Q: What does r²SCAN give for YHfSi in I4/mmm?
A: The volume is 22.4 Å³ per atom.

Q: What does r2SCAN+rVV10 give for LaSb2 (lanthanum diantimonide) in I4/mmm?
A: The volume is 33.9 Å³ per atom.

Q: What does r2SCAN+rVV10 give for beta-KBiSe2?
A: The energy of formation is -0.93 eV per atom.

Q: What does RPBE give for the (001) surface of ErNiBC in P4/nmm?
A: The adsorption energy of whole CO in RPBE is -0.92 eV.